Q: What does RPBE//rev-vdW-DF2 give for the reaction HCl* → Cl* + H* on Rh(100) (remark: no saddle, as the path falls straight to the products; a reactant or product has no intact minimum)?
A: The energy of the proposed path's top relative to the gas-phase reactant is 0.03 eV.

Task: estimate the RPBE//rev-vdW-DF2 result for PF3(ads) → PF2(ads) + F(ads) on Al-terminated Ni2Al3(10-11) (remark: no saddle, as the path falls straight to the products; further bonds break past the saddle; the top lies below the separated reactants or products).
Answer: energy of the proposed path's top relative to the gas-phase reactant -1.25 eV